First-principles data

crystal; case; functional; remark; result
amorphous In-Zn oxide (In:Zn = 1:2); "In atom (bonded to 6 O; 3.44 Å from the defect) at an O vacancy (charge +2; the missing O was bonded to 2 In and 2 Zn; nearest metals Zn at 1.7 Å, In at 2.2 Å, In at 2.3 Å, Zn at 2.9 Å and Zn at 3.2 Å)"; HSE06 on r²SCAN geometries; "such values missed their lab check, which had only other elements; a learned potential made the glass"; quadrupole coupling C_Q of ¹¹⁵In -161 MHz
amorphous In-Ga-Zn oxide (In:Ga:Zn = 10:1:1); "In atom (bonded to 6 O; 3.81 Å from the defect) at interstitial H (charge +1; as a hydroxyl; nearest metals In at 2.4 Å, In at 2.6 Å, In at 2.7 Å, In at 2.8 Å and In at 3.1 Å)"; LAK on r²SCAN geometries; "such values missed their lab check, which had only other elements; a learned potential made the glass; the sign means little, as η is near 1"; quadrupole coupling C_Q of ¹¹⁵In 210 MHz
amorphous In-Zn oxide (In:Zn = 2:1); In atom (bonded to 5 O at 2.04 to 2.26 Å), defect-free, quenched sample 5; LAK on r²SCAN geometries; "such values missed their lab check, which had only other elements; a learned potential made the glass"; quadrupole coupling C_Q of ¹¹⁵In 114 MHz
amorphous 2:1:1 indium-gallium-zinc oxide; "In atom (bonded to 5 O; 3.55 Å from the defect) at an O vacancy with one H 3.4 Å away (charge -1; as H on metal; the missing O was bonded to 3 In and 1 Zn; the metals nearest to the vacant site are Ga at 1.6 Å, In at 1.7 Å, In at 2.4 Å, Zn at 3.0 Å and In at 3.6 Å)"; r²SCAN; "such values missed their lab check, which had only other elements; a learned potential made the glass; metals trap two of the electrons, and in HSE06 such forms are almost never as stable as charge +1"; "quadrupole coupling C_Q of ¹¹⁵In -134 MHz; field-gradient asymmetry η 0.74"
amorphous indium-gallium oxide (3:1 In:Ga); "In atom (neighbours O at 2.07, 2.11, 2.22 and 2.32 Å; H at 1.97 Å; nearest metal In at 3.33 Å; 1.97 Å from the defect) at an O vacancy holding one H (charge -1; as H on metal; the missing O was bonded to 4 In; nearest metals In at 2.0 Å, In at 2.3 Å, In at 2.3 Å, In at 2.3 Å and In at 3.6 Å)"; r²SCAN; "such values missed their lab check, which had only other elements; a learned potential made the glass; it may ionize in a larger cell; metals trap two of the electrons, and in HSE06 such forms are almost never as stable as charge +1"; "quadrupole coupling C_Q of ¹¹⁵In 235 MHz; field-gradient asymmetry η 0.82"
amorphous In-Zn oxide (In:Zn = 5:1); "In atom (bonded to 5 O; 3.99 Å from the defect) at interstitial H (charge -1; as H on metal; nearest metals In at 1.9 Å, In at 2.0 Å, In at 2.9 Å, Zn at 3.1 Å and Zn at 3.4 Å)"; HSE06 on r²SCAN geometries; "such values missed their lab check, which had only other elements; a learned potential made the glass; usually not the lowest form at this charge; the sign means little, as η is near 1"; quadrupole coupling C_Q of ¹¹⁵In 149 MHz
amorphous 2:3:1 indium-gallium-zinc oxide; "In atom (bonded to 5 O; 3.41 Å from the defect) at an O vacancy holding one H (charge +1; as H on metal; the missing O was bonded to 2 In and 2 Ga; nearest metals Ga at 1.9 Å, Ga at 2.4 Å, In at 2.4 Å, In at 2.8 Å and In at 3.4 Å)"; r²SCAN; "such values missed their lab check, which had only other elements; a learned potential made the glass"; "quadrupole coupling C_Q of ¹¹⁵In 304 MHz; field-gradient asymmetry η 0.54"
amorphous In2O3; "In atom (bonded to 5 O; 3.75 Å from the defect) at an O vacancy holding one H (charge +1; as H on metal; the missing O was bonded to 4 In; nearest metals In at 2.0 Å, In at 2.1 Å, In at 2.2 Å, In at 2.9 Å and In at 3.5 Å)"; LAK on r²SCAN geometries; "such values missed their lab check, which had only other elements; a learned potential made the glass"; quadrupole coupling C_Q of ¹¹⁵In 108 MHz